With r²SCAN+rVV10, we obtain for Ac5LaP6 (C2/m) a hole mass (at 4° from [101]) of 0.43 m_e and a hole mass (across that direction) of 0.42 m_e.
With r²SCAN+rVV10, we obtain for C13H9NOS (P2_1) a hole mass (along b) of 3.2 m_e, a hole mass (along a) of 4.8 m_e and a hole mass (normal to the ab plane) of 21 m_e.
With r2SCAN, we obtain for CsRbGeO3 (C2/m) a hole mass (at 6° from [10−1]) of 9.2 m_e, a hole mass (at 17° from [101]) of 14 m_e and a hole mass (along b) of 31 m_e.
Calculations on SrZrV2O8 (P-3m1) with r2SCAN yield a hole mass (in the ab plane) of 1.4 m_e.
With r2SCAN, we obtain for SrMgSi (Pnma) a hole mass (along a) of 0.35 m_e, a hole mass (along b) of 0.42 m_e and a hole mass (along c) of 0.55 m_e.
Calculations on Ca3I8Na2 (C2/m) with r²SCAN+rVV10 yield a hole mass (at 13° from the normal to the bc plane) of 1.0 m_e, a hole mass (at 13° from c) of 3.8 m_e and a hole mass (along b) of 5.7 m_e.
With r²SCAN+rVV10, we obtain for BaZnSnS4 (Fdd2) a hole mass (along b) of 0.74 m_e, a hole mass (along c) of 2.0 m_e and a hole mass (along a) of 5.0 m_e.
Calculations on ordered BaI0.5Cl1.5 (P-4m2) with r²SCAN+rVV10 yield a hole mass (in the ab plane) of 0.85 m_e and a hole mass (along c) of 30 m_e.
With r²SCAN+U, we obtain for FeKO8S2 (P-3) a hole mass (in the ab plane) of 8.4 m_e and a hole mass (along c) of 4.5 m_e.
With r²SCAN+rVV10, we obtain for Cs2Se4TiZn (Fddd) a hole mass (along a) of 1.0 m_e and a hole mass (along b) of 1.3 m_e.
Calculations on Al2MgO4 (R3m) with r2SCAN yield a hole mass (in the ab plane) of 4.6 m_e.
With r²SCAN+rVV10, we obtain for KYMnSe3 (Cmcm) a hole mass (along b) of 1.1 m_e, a hole mass (along c) of 3.8 m_e and a hole mass (along a) of 6.6 m_e.
Calculations on AgCrS4Ti (Cm) with r2SCAN yield a hole mass (at 14° from the normal to the ab plane) of 0.40 m_e, a hole mass (along b) of 1.3 m_e and a hole mass (at 14° from a) of 1.6 m_e.
With r2SCAN, we obtain for CoH3Lu (Cmcm) a hole mass (along a) of 1.3 m_e, a hole mass (along c) of 2.3 m_e and a hole mass (along b) of 3.0 m_e.
Calculations on C18H20O4 (P-1) with r²SCAN+rVV10 yield a hole mass (at 2° from a) of 2.0 m_e, a hole mass (at 21° from b) of 7.1 m_e and a hole mass (at 19° from the normal to the ab plane) of 15 m_e.
Calculations on ClN3Pa2 (C2/m) with r²SCAN+rVV10 yield a hole mass (along b) of 2.1 m_e, a hole mass (at 13° from the normal to the ab plane) of 3.5 m_e and a hole mass (at 13° from a) of 5.2 m_e.